First-principles data

PET-MAD-S 1.6 (machine-learned potential) gives tetragonal Sc2Sr3O5S (space group P4/mmm, #123) (+1.5% isotropic strain within the (001) plane) a ΔE vs. the undeformed cell of 5.133 meV atom⁻¹ and an average in-plane stress (tensile positive) of 3.364 GPa.
MACE-MPA-0 (machine-learned potential) gives monoclinic Ga2Na2O2SSe (space group Pm, #6) (-1% isotropic strain within the (001) plane) a ΔE vs. the undeformed cell of 1.088 meV atom⁻¹ and an average in-plane stress (tensile positive) of -0.889 GPa.
BLYP predicts that trigonal Sn4Ge7Si (space group P3m1, #156) (-3% isotropic strain within the (0001) plane) (remark: doubtful) has a ΔE vs. the undeformed cell of 16.44 meV atom⁻¹.
DFT (PBEsol) gives Sc2InAlN4 (space group Pm) (+1% uniaxial strain along [010]) a ΔE vs. the undeformed cell of 0.553 meV atom⁻¹ and a uniaxial stress (tension positive) of 1.310 GPa.
TPSS predicts that CsAcSe2 (space group P63/mmc) (+1.6% biaxial strain in the (11-20) plane) has a ΔE vs. the undeformed cell of 3.241 meV atom⁻¹ and an average in-plane stress (tensile positive) of 0.841 GPa.
BLYP predicts that orthorhombic Pd3Na2O4 (space group Immm, #71) (under uniaxial strain of +1% in the [001] direction) has a ΔE vs. the undeformed cell of 0.186 meV atom⁻¹ and a uniaxial stress (tension positive) of 0.915 GPa.
DFT-LDA gives TiSnPtS6 (space group R3) (+1.2% biaxial strain in the (0001) plane) (remark: doubtful: the cells may differ in a second way, such as a distortion that only some of them made, so their differences needn't come from the stated change) a ΔE vs. the undeformed cell of 2.499 meV atom⁻¹.
GFN1-xTB (tight binding) predicts that alpha-Sn (-1.2% isotropic strain within the (001) plane) has a ΔE vs. the undeformed cell of 1.777 meV atom⁻¹ and an average in-plane stress (tensile positive) of -0.698 GPa.
OFR2 predicts that tetragonal SiSe2 (space group I-42d, #122) (+2.4% isotropic strain within the (001) plane) has a ΔE vs. the undeformed cell of 1.550 meV atom⁻¹ and an average in-plane stress (tensile positive) of 0.469 GPa.
DFT (PBEsol) predicts that half-Heusler IrTaGe (+1.6% isotropic strain within the (110) plane) has a ΔE vs. the undeformed cell of 8.822 meV atom⁻¹ and an average in-plane stress (tensile positive) of 5.149 GPa.
GFN1-xTB (tight binding) predicts that monoclinic Sn4SiGe3 (space group Cm, #8) (under uniaxial strain of +0.5% in the [001] direction) has a ΔE vs. the undeformed cell of 0.123 meV atom⁻¹ and a uniaxial stress (tension positive) of 0.293 GPa.
rev-vdW-DF2 predicts that trigonal SiP (space group P-3m1, #164) (-0.5% isotropic strain within the (0001) plane) has a ΔE vs. the undeformed cell of 0.626 meV atom⁻¹ and an average in-plane stress (tensile positive) of -0.940 GPa.
r2SCAN meta-GGA predicts that triclinic Cu2TlCsBr3Cl (space group P1, #1) (+1.2% isotropic strain within the (001) plane) has a ΔE vs. the undeformed cell of 0.473 meV atom⁻¹ and an average in-plane stress (tensile positive) of 0.176 GPa.
r2SCAN meta-GGA gives monoclinic V2CdZnCu2O8 (space group C2/m, #12) ((001) biaxial strain, ε_∥ = +4.5%, ε_⊥ = 0) a ΔE vs. the undeformed cell of 31.85 meV atom⁻¹.
DFT (PBEsol) gives monoclinic In2Sc2YN5 (space group Cm, #8) ((001) biaxial strain, ε_∥ = +4.5%, ε_⊥ = 0) a ΔE vs. the undeformed cell of 61.21 meV atom⁻¹ and an average in-plane stress (tensile positive) of 15.62 GPa.
WC predicts that tetragonal Ba4Se3Te (space group I4/mmm, #139) (under uniaxial strain of +0.5% in the [110] direction) has a ΔE vs. the undeformed cell of 0.094 meV atom⁻¹ and a uniaxial stress (tension positive) of 0.219 GPa.
DFT (PBEsol) gives hexagonal Al5C3N (space group P6_3mc, #186) (+3% isotropic strain within the (10-10) plane) a ΔE vs. the undeformed cell of 21.89 meV atom⁻¹ and an average in-plane stress (tensile positive) of 9.885 GPa.
MACE-MPA-0 (machine-learned potential) gives rhombohedral Hg3BeTeS3 (space group R3m, #160) (under uniaxial strain of -0.8% in the [1-100] direction) a ΔE vs. the undeformed cell of 0.227 meV atom⁻¹ and a uniaxial stress (tension positive) of -0.353 GPa.
PET-OMat-S (machine-learned potential) gives δ-Al3Pd2 (space group P-3m1, #164) (+2% isotropic strain within the (11-20) plane) a ΔE vs. the undeformed cell of 8.550 meV atom⁻¹ and an average in-plane stress (tensile positive) of 4.073 GPa.
MACE-MPA-0 (machine-learned potential) gives orthorhombic KRb3I4 (space group Cmmm, #65) (-2% isotropic strain within the (001) plane) a ΔE vs. the undeformed cell of 2.137 meV atom⁻¹ and an average in-plane stress (tensile positive) of -0.352 GPa.
SCC-DFTB (tight binding) predicts that diamond (C) ((110) biaxial strain, ε_∥ = +2.4%, ε_⊥ = 0) has a ΔE vs. the undeformed cell of 27.33 meV atom⁻¹ and an average in-plane stress (tensile positive) of 30.24 GPa.
PET-MAD-S 1.6 (machine-learned potential) gives B4N3As (space group P3m1) (+1.2% biaxial strain in the (0001) plane) a ΔE vs. the undeformed cell of 2.739 meV atom⁻¹ and an average in-plane stress (tensile positive) of 5.051 GPa.
WC gives Cu3Au-type Ir3V (under uniaxial strain of +3% in the [001] direction) (remark: doubtful) a ΔE vs. the undeformed cell of 15.55 meV atom⁻¹.
DFT-LDA gives rhombohedral GaBP2 (space group R3m, #160) ((0001) biaxial strain, ε_∥ = +3%, ε_⊥ = 0) a ΔE vs. the undeformed cell of 21.90 meV atom⁻¹ and an average in-plane stress (tensile positive) of 7.122 GPa.
MACE-MPA-0 (machine-learned potential) predicts that tetragonal CuPd2Fe (space group P4/mmm, #123) (under uniaxial strain of -1.5% in the [001] direction) has a ΔE vs. the undeformed cell of 0.835 meV atom⁻¹ and a uniaxial stress (tension positive) of -1.243 GPa.
DFT-LDA gives orthorhombic Ga2AlNAs2 (space group Imm2, #44) (under uniaxial strain of +2.25% in the [100] direction) a ΔE vs. the undeformed cell of 4.144 meV atom⁻¹ and a uniaxial stress (tension positive) of 3.371 GPa.
DFT (PBEsol) gives orthorhombic AlBNP (space group Pmc2_1, #26) (+3% isotropic strain within the (100) plane) a ΔE vs. the undeformed cell of 23.07 meV atom⁻¹ and an average in-plane stress (tensile positive) of 10.40 GPa.
r2SCAN meta-GGA gives tetragonal Ba4PBiO (space group I4mm, #107) (sheared by +0.75% between the [100] and [001] axes) a ΔE vs. the undeformed cell of 0.101 meV atom⁻¹ and a stress in shear of 0.123 GPa.
PET-OMat-S (machine-learned potential) predicts that tetragonal Sr2SeH2 (space group I4/mmm, #139) (sheared by +6.75% between the [110] and [001] axes) has a ΔE vs. the undeformed cell of 4.101 meV atom⁻¹ and a stress in shear of 1.022 GPa.
r2SCAN meta-GGA gives 2H delafossite CuYO2 (+0.5% isotropic strain within the (0001) plane) a ΔE vs. the undeformed cell of 0.474 meV atom⁻¹ and an average in-plane stress (tensile positive) of 0.984 GPa.
optB86b-vdW predicts that Au (under uniaxial strain of +0.75% in the [111] direction) (remark: doubtful: the k-mesh, or the interpolation on it, may be too coarse) has a ΔE vs. the undeformed cell of -0.086 meV atom⁻¹ and a uniaxial stress (tension positive) of 0.032 GPa.
r2SCAN+rVV10 predicts that trigonal InCu2LaO4 (space group P-3m1, #164) (-1.5% isotropic strain within the (0001) plane) has a ΔE vs. the undeformed cell of 3.542 meV atom⁻¹ and an average in-plane stress (tensile positive) of -2.417 GPa.